Calculated properties

* beta-TaON (space group P21/c), interstitial N: r2SCAN with HSE06 band edges (remark: further charges may be stable) E<sub>c</sub> − ε(-/3-) 0.24 eV
* Bi<sub>2</sub>O<sub>2</sub>(SO<sub>4</sub>) (space group C2/c), point defect Ni<sub>Bi</sub>: r2SCAN with HSE06 band edges E<sub>c</sub> − ε(2-/3-) 0.56 eV
* Hf<sub>2</sub>ON<sub>2</sub> (space group P1), point defect S<sub>N</sub>, crystallographic site 1a located at 0.5, 0.26, 0.03: r2SCAN with HSE06 band edges E<sub>c</sub> − ε(+/-) 0.26 eV
* Lu<sub>6</sub>Ge<sub>4</sub>O<sub>17</sub> (space group P2/c), point defect Cl<sub>O</sub>, 4g site at (0.49, 0.42, 0.61): r2SCAN with HSE06 band edges E<sub>c</sub> − ε(+/-) 1.11 eV
* ZnZrNb<sub>2</sub>O<sub>8</sub> (space group P2), point defect F<sub>O</sub>, site multiplicity 2, Wyckoff letter e, coordinates 0.28 0.8 0.81: r2SCAN with HSE06 band edges donor ionization energy (+/0) 0.61 eV, E<sub>c</sub> − ε(0/-) 0.53 eV
* Wadsley–Roth Nb<sub>9</sub>O<sub>21</sub>(PO<sub>4</sub>) (space group I-4), point defect Mo<sub>Nb</sub>, 8g site at (0.11, 0.22, -0.01): r2SCAN with HSE06 band edges (remark: further charges may be stable; By its imaginary polar vibration the perfect crystal would distort at 0 K, and these numbers are for the undistorted form) donor ionization energy (+/0) 0.87 eV
* K<sub>4</sub>Er<sub>3</sub>ScO<sub>8</sub> (space group R-3m), point defect Cr<sub>Sc</sub>: r2SCAN with HSE06 band edges (remark: 4f levels left out) E<sub>c</sub> − ε(-/2-) 0.08 eV
* LiNbO<sub>2</sub> (space group R3m), point defect Va<sub>O</sub>, crystallographic site 3a located at 0, 0, 0.59: r2SCAN with HSE06 band edges E<sub>c</sub> − ε(0/-) 0.66 eV, E<sub>c</sub> − ε(-/2-) 0.17 eV
* rhombohedral Ba<sub>2</sub>BiSbO<sub>6</sub>, point defect Va<sub>O</sub>: DD-RSH-CAM E<sub>c</sub> − ε(0/2-) 0.70 eV
* BaTi<sub>2</sub>F<sub>10</sub> (space group C2/c), point defect Nb<sub>Ti</sub>: r2SCAN with HSE06 band edges (remark: further charges may be stable) donor ionization energy (+/0) 0.79 eV
* SrTaF<sub>7</sub> (space group P2<sub>1</sub>/m), point defect Ta<sub>Sr</sub>: r2SCAN with HSE06 band edges (remark: further charges may be stable) E<sub>c</sub> − ε(2+/+) 1.49 eV
* BaZrO<sub>3</sub> (space group I4/mcm), point defect Zr<sub>i</sub>: r2SCAN with HSE06 band edges E<sub>c</sub> − ε(0/-) 0.39 eV, E<sub>c</sub> − ε(-/2-) 0.34 eV
* zircon-type ScVO4 (space group I41/amd), interstitial Sc: r2SCAN with HSE06 band edges (remark: further charges may be stable) E<sub>c</sub> − ε(2+/+) 0.91 eV
* Ba2GaNbO6 (space group Fm-3m), F on O's site: r2SCAN with HSE06 band edges (remark: further charges may be stable) donor ionization energy (+/0) 0.80 eV
* rhombohedral BaTiO<sub>3</sub>, point defect H<sub>i</sub>: DD-RSH-CAM (remark: further charges may be stable) donor ionization energy (+/0) 1.46 eV
* cation-ordered rock salt Li<sub>3</sub>NbO<sub>4</sub>, point defect Cl<sub>O</sub>, 24g site at (0.12, 0.12, 0.64): r2SCAN with HSE06 band edges donor ionization energy (+/0) 0.93 eV, E<sub>c</sub> − ε(0/-) 0.62 eV
* K2CdO2 (space group Pbcn), interstitial O: r2SCAN with HSE06 band edges E<sub>c</sub> − ε(-/2-) 0.33 eV
* Ca<sub>2</sub>ZrTiSi<sub>2</sub>O<sub>10</sub> (space group P-1), point defect Nb<sub>Ti</sub>: r2SCAN with HSE06 band edges (remark: further charges may be stable) donor ionization energy (+/0) 0.89 eV
* BaAl(BO3)F2 (space group P-62c), V on Al's site: DD-RSH-CAM E<sub>c</sub> − ε(-/2-) 0.34 eV
* Hf<sub>3</sub>TiO<sub>8</sub> (space group P-1), point defect Nb<sub>Hf</sub>, Wyckoff 2i, at 0.22 0.79 0.77 in direct coordinates: DD-RSH-CAM (remark: further charges may be stable) E<sub>c</sub> − ε(+/-) 1.59 eV
* Ba<sub>3</sub>P<sub>6</sub>O<sub>6</sub>N<sub>8</sub> (space group P-3), point defect Sm<sub>Ba</sub>, crystallographic site 1a located at 0, 0, 0: r2SCAN with HSE06 band edges (remark: 4f levels left out) E<sub>c</sub> − ε(-/3-) 1.89 eV
* La<sub>4</sub>Al<sub>2</sub>O<sub>9</sub> (space group P2<sub>1</sub>/c), point defect Co<sub>Al</sub>, site multiplicity 4, Wyckoff letter e, coordinates 0.15 0.19 0.62: r2SCAN with HSE06 band edges E<sub>c</sub> − ε(2-/3-) 0.16 eV
* α-Zn<sub>2</sub>V<sub>2</sub>O<sub>7</sub>, point defect Mo<sub>V</sub>: DD-RSH-CAM (remark: further charges may be stable) donor ionization energy (+/0) 2.08 eV
* SrBi2O4 (space group C2/m), Ni on Bi's site, site 4i at 0.42 0 0.73: r2SCAN+rVV10 with HSE06 band edges (remark: further charges may be stable) E<sub>c</sub> − ε(-/2-) 0.17 eV
* AgMgVO<sub>4</sub> (space group Pnma), point defect Mg<sub>Ag</sub>: r2SCAN with HSE06 band edges (remark: further charges may be stable) donor ionization energy (+/0) 0.68 eV
* Nb<sub>2</sub>P<sub>4</sub>O<sub>15</sub> (space group P2<sub>1</sub>), point defect Mo<sub>Nb</sub>, crystallographic site 2a located at 0.22, 0.98, 0.9: r2SCAN with HSE06 band edges (remark: Its formation energy is below zero at every Fermi level, so either the crystal takes up this defect in bulk, or a competing phase that would limit it isn't listed) E<sub>c</sub> − ε(0/-) 0.11 eV
* Sr<sub>3</sub>Ta<sub>6</sub>Si<sub>4</sub>O<sub>26</sub> (space group P-62m), point defect Fe<sub>Ta</sub>: r2SCAN with HSE06 band edges (remark: further charges may be stable) E<sub>c</sub> − ε(2-/3-) 0.42 eV
* SiP<sub>2</sub>O<sub>7</sub> (space group P6<sub>3</sub>/m), substitutional vanadium impurity at the silicon site: r2SCAN with HSE06 band edges E<sub>c</sub> − ε(2-/3-) 0.31 eV
* Sc<sub>6</sub>WO<sub>12</sub> (space group R-3), point defect Sc<sub>i</sub>: r2SCAN with HSE06 band edges (remark: further charges may be stable) E<sub>c</sub> − ε(3+/2+) 0.91 eV, E<sub>c</sub> − ε(2+/+) 0.75 eV
* ScTiSbO<sub>6</sub> (space group P-31c), point defect Nb<sub>Ti</sub>: DD-RSH-CAM donor ionization energy (+/0) 1.21 eV, E<sub>c</sub> − ε(0/-) 0.45 eV
* CeHf<sub>3</sub>O<sub>8</sub> (space group P-1), point defect Va<sub>O</sub>, Wyckoff 2i, at 0.07 0.98 0.62 in direct coordinates: r2SCAN with HSE06 band edges (remark: further charges may be stable) E<sub>c</sub> − ε(2+/+) 1.09 eV
* reidite (ZrSiO<sub>4</sub>) (space group I4<sub>1</sub>/a), point defect Nb<sub>Zr</sub>: HSE06 E<sub>c</sub> − ε(0/-) 0.99 eV